Computed values

amorphous phase of In-Ga-Zn-O with 1:1:4 cation stoichiometry, Zn atom (neighbours O at 1.98, 2.08, 2.09 and 2.16 Å; nearest metal Zn at 2.75 Å; 1.79 Å from the defect) at an O vacancy (charge +1; the missing O was bonded to 2 Ga and 1 Zn; nearest metals Ga at 1.6 Å, Zn at 1.8 Å, Ga at 2.0 Å, Ga at 3.3 Å and Ga at 3.4 Å) | HSE06 on r2SCAN geometries (remark: not checked against measurements; a learned potential made the glass; it may ionize in a larger cell; the isotropic part lacks core polarization; this form is never the stable one in HSE06) | a_iso(⁶⁷Zn) 99.0 MHz | principal ⁶⁷Zn HFCC (smallest in magnitude) 92.0 MHz | ⁶⁷Zn hyperfine principal value (intermediate in magnitude) 96.0 MHz | ⁶⁷Zn hyperfine coupling A_zz (largest-magnitude principal value) 108 MHz
amorphous InGaZnO4 of low density (4.75 g/cm³), Zn atom (neighbours O at 1.91, 1.93, 2.00 and 2.02 Å; nearest metal Ga at 2.75 Å; 4.55 Å from the defect) at an O vacancy (charge +1; the missing O was bonded to 2 In and 1 Ga; nearest metals Ga at 1.8 Å, In at 2.1 Å, Zn at 3.3 Å, In at 3.5 Å and In at 3.7 Å) | LAK on r2SCAN geometries (remark: not checked against measurements; a learned potential made the glass; the isotropic part lacks core polarization; this form is never the stable one in HSE06) | a_iso(⁶⁷Zn) 16.5 MHz | principal ⁶⁷Zn HFCC (smallest in magnitude) 14.8 MHz | ⁶⁷Zn hyperfine principal value (intermediate in magnitude) 16.2 MHz | ⁶⁷Zn hyperfine coupling A_zz (largest-magnitude principal value) 18.6 MHz
amorphous Ga-Zn oxide (Ga:Zn = 1:5), Zn atom (neighbours O at 1.93, 1.98, 1.98 and 1.99 Å; nearest metal Zn at 2.89 Å; 4.16 Å from the defect) at interstitial H (charge 0; as H on metal; nearest metals Zn at 1.7 Å, Zn at 1.8 Å, Zn at 3.1 Å, Zn at 3.3 Å and Ga at 3.3 Å) | HSE06 on r2SCAN geometries (remark: a learned potential made the glass; the structure isn't a minimum in HSE06; the isotropic part lacks core polarization; this form is never the stable one in HSE06) | a_iso(⁶⁷Zn) -19.8 MHz | principal ⁶⁷Zn HFCC (smallest in magnitude) -16.5 MHz | ⁶⁷Zn hyperfine principal value (intermediate in magnitude) -20.4 MHz | ⁶⁷Zn hyperfine coupling A_zz (largest-magnitude principal value) -22.6 MHz
amorphous In-Ga-Zn oxide (In:Ga:Zn = 1:3:6), Zn atom (neighbours O at 1.93, 1.94, 2.00 and 2.01 Å; nearest metal Zn at 2.95 Å; 4.66 Å from the defect) at an O vacancy (charge +1; the missing O was bonded to 1 Ga and 3 Zn; nearest metals Zn at 1.7 Å, Zn at 2.0 Å, Zn at 2.6 Å, Ga at 2.7 Å and Ga at 3.4 Å) | LAK on r2SCAN geometries (remark: not checked against measurements; a learned potential made the glass; the isotropic part lacks core polarization; this form is never the stable one in HSE06) | a_iso(⁶⁷Zn) 6.8 MHz | principal ⁶⁷Zn HFCC (smallest in magnitude) 6.3 MHz | ⁶⁷Zn hyperfine principal value (intermediate in magnitude) 6.4 MHz | ⁶⁷Zn hyperfine coupling A_zz (largest-magnitude principal value) 7.8 MHz
amorphous In-Ga-Zn oxide (In:Ga:Zn = 2:1:3), Zn atom (neighbours O at 1.91, 1.97, 1.97 and 2.07 Å; nearest metal Zn at 2.78 Å; 2.85 Å from the defect) at interstitial H (charge 0; as H on metal; nearest metals Zn at 1.7 Å, In at 2.0 Å, Zn at 2.8 Å, Zn at 2.9 Å and Zn at 3.0 Å) | DFT-r2SCAN (remark: a learned potential made the glass; the structure isn't a minimum in HSE06; the isotropic part lacks core polarization; this form is never the stable one in HSE06) | a_iso(⁶⁷Zn) -5.8 MHz | principal ⁶⁷Zn HFCC (smallest in magnitude) -5.5 MHz | ⁶⁷Zn hyperfine principal value (intermediate in magnitude) -5.6 MHz | ⁶⁷Zn hyperfine coupling A_zz (largest-magnitude principal value) -6.2 MHz
amorphous In-Zn oxide (In:Zn = 1:3), Zn atom (neighbours O at 1.94, 1.96 and 1.98 Å; nearest metal Zn at 2.93 Å; 1.8 Å from the defect) with the most spin in its sphere at an O vacancy (charge +1; the missing O was bonded to 1 In and 3 Zn; nearest metals Zn at 1.8 Å, Zn at 2.0 Å, Zn at 2.4 Å, In at 2.6 Å and Zn at 3.1 Å) | DFT-r2SCAN (remark: not checked against measurements; a learned potential made the glass; it may ionize in a larger cell; the isotropic part lacks core polarization; this form is never the stable one in HSE06) | a_iso(⁶⁷Zn) 190 MHz | principal ⁶⁷Zn HFCC (smallest in magnitude) 183 MHz | ⁶⁷Zn hyperfine principal value (intermediate in magnitude) 185 MHz | ⁶⁷Zn hyperfine coupling A_zz (largest-magnitude principal value) 204 MHz
amorphous In-Ga-Zn oxide (In:Ga:Zn = 5:1:6), Zn atom (neighbours O at 1.96, 1.97, 1.97 and 2.14 Å; H at 1.73 Å; nearest metal Zn at 2.65 Å; 1.73 Å from the defect) at interstitial H (charge 0; as H on metal; nearest metals Zn at 1.7 Å, Zn at 1.7 Å, In at 3.0 Å, Ga at 3.3 Å and Zn at 3.7 Å) | HSE06 on r2SCAN geometries (remark: a learned potential made the glass; the structure isn't a minimum in HSE06; the isotropic part lacks core polarization; this form is never the stable one in HSE06) | a_iso(⁶⁷Zn) -53.8 MHz | principal ⁶⁷Zn HFCC (smallest in magnitude) -35.8 MHz | ⁶⁷Zn hyperfine principal value (intermediate in magnitude) -55.0 MHz | ⁶⁷Zn hyperfine coupling A_zz (largest-magnitude principal value) -70.7 MHz
amorphous phase of In-Ga-Zn-O with 1:3:2 cation stoichiometry, Zn atom (neighbours O at 1.87, 1.91 and 2.07 Å; nearest metal In at 2.93 Å; 2.19 Å from the defect) at an O vacancy (charge +1; the missing O was bonded to 2 In, 1 Ga and 1 Zn; nearest metals In at 2.1 Å, Zn at 2.2 Å, In at 2.4 Å, Ga at 3.0 Å and Zn at 3.1 Å) | DFT-r2SCAN (remark: not checked against measurements; a learned potential made the glass; the isotropic part lacks core polarization; this form is never the stable one in HSE06) | a_iso(⁶⁷Zn) 178 MHz | principal ⁶⁷Zn HFCC (smallest in magnitude) 170 MHz | ⁶⁷Zn hyperfine principal value (intermediate in magnitude) 172 MHz | ⁶⁷Zn hyperfine coupling A_zz (largest-magnitude principal value) 193 MHz
amorphous phase of In-Ga-Zn-O with 2:3:1 cation stoichiometry, Zn atom (neighbours O at 2.01, 2.03, 2.06 and 2.07 Å; H at 1.92 Å; nearest metal In at 3.19 Å; 1.92 Å from the defect) at an O vacancy holding one H (charge 0; as H on metal; the missing O was bonded to 1 In, 1 Ga and 1 Zn; nearest metals In at 1.9 Å, Zn at 2.1 Å, Ga at 2.3 Å, In at 3.3 Å and In at 3.4 Å) | HSE06 on r2SCAN geometries (remark: not checked against measurements; a learned potential made the glass; it may ionize in a larger cell; the isotropic part lacks core polarization; this form is never the stable one in HSE06) | a_iso(⁶⁷Zn) 22.1 MHz | principal ⁶⁷Zn HFCC (smallest in magnitude) 19.6 MHz | ⁶⁷Zn hyperfine principal value (intermediate in magnitude) 20.8 MHz | ⁶⁷Zn hyperfine coupling A_zz (largest-magnitude principal value) 26.0 MHz
amorphous ternary oxide containing gallium and zinc in a mole ratio of 1 to 2, Zn atom (neighbours O at 1.85, 1.86 and 1.98 Å; nearest metal Zn at 2.89 Å; 4.55 Å from the defect) at an O vacancy (charge +1; the missing O was bonded to 1 Ga and 2 Zn; nearest metals Zn at 1.7 Å, Ga at 1.9 Å, Zn at 2.5 Å, Zn at 3.4 Å and Zn at 3.4 Å) | DFT-r2SCAN (remark: not checked against measurements; a learned potential made the glass; the isotropic part lacks core polarization; this form is never the stable one in HSE06) | a_iso(⁶⁷Zn) 10.7 MHz | principal ⁶⁷Zn HFCC (smallest in magnitude) 10.1 MHz | ⁶⁷Zn hyperfine principal value (intermediate in magnitude) 10.4 MHz | ⁶⁷Zn hyperfine coupling A_zz (largest-magnitude principal value) 11.7 MHz
amorphous ternary oxide containing indium and zinc in a mole ratio of 1 to 5, Zn atom (neighbours O at 1.97, 2.02, 2.03 and 2.10 Å; H at 1.67 Å; nearest metal Zn at 2.73 Å; 1.67 Å from the defect) at interstitial H (charge 0; as H on metal; nearest metals Zn at 1.7 Å, Zn at 1.7 Å, Zn at 2.5 Å, Zn at 2.9 Å and Zn at 3.0 Å) | LAK on r2SCAN geometries (remark: a learned potential made the glass; the structure isn't a minimum in HSE06; the isotropic part lacks core polarization; this form is never the stable one in HSE06) | a_iso(⁶⁷Zn) -34.3 MHz | principal ⁶⁷Zn HFCC (smallest in magnitude) -20.4 MHz | ⁶⁷Zn hyperfine principal value (intermediate in magnitude) -28.8 MHz | ⁶⁷Zn hyperfine coupling A_zz (largest-magnitude principal value) -53.6 MHz
amorphous ternary oxide containing gallium and zinc in a mole ratio of 2 to 1, Zn atom (neighbours O at 1.91, 1.95, 2.05 and 2.07 Å; nearest metal Ga at 3.08 Å; 4.02 Å from the defect) at interstitial H (charge 0; as H on metal; nearest metals Zn at 1.7 Å, Zn at 2.8 Å, Ga at 3.2 Å, Ga at 3.3 Å and Ga at 3.4 Å) | DFT-r2SCAN (remark: a learned potential made the glass; the isotropic part lacks core polarization; this form is never the stable one in HSE06) | a_iso(⁶⁷Zn) 0.9 MHz | principal ⁶⁷Zn HFCC (smallest in magnitude) -0.1 MHz | ⁶⁷Zn hyperfine principal value (intermediate in magnitude) -0.9 MHz | ⁶⁷Zn hyperfine coupling A_zz (largest-magnitude principal value) 3.8 MHz
amorphous ternary oxide containing indium and zinc in a mole ratio of 1 to 2, Zn atom (neighbours O at 1.95, 1.97, 2.02 and 2.03 Å; H at 1.68 Å; nearest metal Zn at 2.84 Å; 1.68 Å from the defect) at interstitial H (charge 0; as H on metal; nearest metals Zn at 1.7 Å, In at 2.4 Å, Zn at 2.8 Å, In at 2.9 Å and Zn at 3.1 Å) | LAK on r2SCAN geometries (remark: a learned potential made the glass; the structure isn't a minimum in HSE06; the isotropic part lacks core polarization; this form is never the stable one in HSE06) | a_iso(⁶⁷Zn) -67.4 MHz | principal ⁶⁷Zn HFCC (smallest in magnitude) -42.4 MHz | ⁶⁷Zn hyperfine principal value (intermediate in magnitude) -69.2 MHz | ⁶⁷Zn hyperfine coupling A_zz (largest-magnitude principal value) -90.7 MHz
amorphous ternary oxide containing gallium and zinc in a mole ratio of 1 to 1, Zn atom (neighbours O at 1.93, 1.98, 1.99, 2.30 and 2.37 Å; H at 1.68 Å; nearest metal Zn at 3.00 Å; 1.68 Å from the defect) at interstitial H (charge 0; as H on metal; nearest metals Zn at 1.7 Å, Zn at 2.4 Å, Ga at 2.6 Å, Zn at 2.9 Å and Ga at 3.0 Å) | HSE06 on r2SCAN geometries (remark: a learned potential made the glass; the isotropic part lacks core polarization; this form is never the stable one in HSE06) | a_iso(⁶⁷Zn) -45.6 MHz | principal ⁶⁷Zn HFCC (smallest in magnitude) -23.3 MHz | ⁶⁷Zn hyperfine principal value (intermediate in magnitude) -45.7 MHz | ⁶⁷Zn hyperfine coupling A_zz (largest-magnitude principal value) -67.7 MHz
amorphous In-Ga-Zn oxide (In:Ga:Zn = 2:1:2), Zn atom (neighbours O at 1.95, 1.97 and 2.04 Å; nearest metal Zn at 2.82 Å; 1.81 Å from the defect) with the most spin in its sphere at an O vacancy (charge +1; the missing O was bonded to 2 In and 2 Zn; nearest metals Zn at 1.8 Å, Zn at 1.9 Å, In at 2.2 Å, In at 2.6 Å and Ga at 3.3 Å) | HSE06 on r2SCAN geometries (remark: not checked against measurements; a learned potential made the glass; it may ionize in a larger cell; the isotropic part lacks core polarization; this form is never the stable one in HSE06) | a_iso(⁶⁷Zn) 235 MHz | principal ⁶⁷Zn HFCC (smallest in magnitude) 225 MHz | ⁶⁷Zn hyperfine principal value (intermediate in magnitude) 228 MHz | ⁶⁷Zn hyperfine coupling A_zz (largest-magnitude principal value) 253 MHz
amorphous Ga-Zn oxide (Ga:Zn = 5:1), Zn atom (neighbours O at 1.93, 1.96, 2.02 and 2.24 Å; nearest metal Ga at 2.89 Å; 4.42 Å from the defect) at an O vacancy holding one H (charge 0; as H on metal; the missing O was bonded to 3 Ga; nearest metals Ga at 1.9 Å, Ga at 1.9 Å, Ga at 2.0 Å, Ga at 3.6 Å and Zn at 3.7 Å) | LAK on r2SCAN geometries (remark: not checked against measurements; a learned potential made the glass; the isotropic part lacks core polarization; this form is never the stable one in HSE06) | a_iso(⁶⁷Zn) 15.0 MHz | principal ⁶⁷Zn HFCC (smallest in magnitude) 14.2 MHz | ⁶⁷Zn hyperfine principal value (intermediate in magnitude) 14.3 MHz | ⁶⁷Zn hyperfine coupling A_zz (largest-magnitude principal value) 16.5 MHz
amorphous phase of In-Ga-Zn-O with 1:1:2 cation stoichiometry, Zn atom (neighbours O at 1.96, 1.98, 1.99 and 2.07 Å; nearest metal In at 2.98 Å; 2.23 Å from the defect) at an O vacancy (charge +1; the missing O was bonded to 1 Ga and 3 Zn; nearest metals Ga at 1.8 Å, Zn at 2.1 Å, Zn at 2.2 Å, Zn at 2.2 Å and In at 2.9 Å) | LAK on r2SCAN geometries (remark: not checked against measurements; a learned potential made the glass; it may ionize in a larger cell; the isotropic part lacks core polarization; this form is never the stable one in HSE06) | a_iso(⁶⁷Zn) 15.2 MHz | principal ⁶⁷Zn HFCC (smallest in magnitude) 12.3 MHz | ⁶⁷Zn hyperfine principal value (intermediate in magnitude) 14.2 MHz | ⁶⁷Zn hyperfine coupling A_zz (largest-magnitude principal value) 19.1 MHz